iron (space group Im-3m), cleavage fracture on a (100) plane decorated with Si_Fe substitutional defects, Γ_Si = 3.22 nm⁻² (1 per 4 primitive 2D cells), cell charge q = 0, cleaved between atomic planes spaced by 1.39 Å
functional: r2SCAN on rescaled PBEsol geometries
remark: the same calculation in PBEsol missed its lab check
segregation energy per Si atom from the bulk to the relaxed fracture surface (negative for an embrittler): -0.18 eV
relative shift of the relaxed separation work from the pure-crystal value: -1.9 %